With RPBE, we obtain for an ordered alloy with Se on 1 of 16 Ru sites in Ru (P63/mmc) (neutral Ru15Se cell of symmetry Pm) an average lattice parameter a referred to the host unit cell of 2.740 Å and a mean cell parameter c, normalised to the host cell of 4.357 Å.
With RPBE, we obtain for an ordered alloy with gold at a site fraction x = 1/16 on the tungsten sublattice of wolfram (Im-3m) (uncharged W<sub>15</sub>Au ordered cell, symmetry Pm-3m) an average lattice parameter a referred to the host unit cell of 3.204 Å.
With DFT-PBEsol, we obtain for an ordered alloy with boron at a site fraction x = 1/8 on the indium sublattice of indium monophosphide (F-43m) (charge-neutral In<sub>7</sub>BP<sub>8</sub> cell with F-43m symmetry) an average lattice parameter a referred to the host unit cell of 5.716 Å.
Calculations on an ordered alloy with tellurium at a site fraction x = 1/16 on the silicon sublattice of elemental silicon (Fd-3m) (charge-neutral Si<sub>15</sub>Te cell with R3m symmetry) with DFT-PBEsol (remark: a metastable form, as the cell has a lower one with no load) yield an average lattice parameter a referred to the host unit cell of 5.481 Å, a mean angle between the b and c axes of the host cell of 89.35 °, a mean host-cell angle β of 89.35 ° and a mean lattice angle γ of the host cell of 89.35 °.
With RPBE, we obtain for an ordered alloy with tellurium at a site fraction x = 1/8 on the nitrogen sublattice of aluminium nitride (P6<sub>3</sub>mc) (wurtzite phase, neutral Al<sub>8</sub>N<sub>7</sub>Te cell with P3m1 symmetry) an average lattice parameter a referred to the host unit cell of 3.296 Å and a mean cell parameter c, normalised to the host cell of 5.337 Å.